{"formula": "C diffusion along the Σ5 twist grain boundary on the (001) plane of fcc Cu", "xc": "DFT (PBEsol)", "remark": "the same calculation in r2SCAN missed its lab check", "barrier to interstitial diffusion of C along [310] [eV]": 0.75}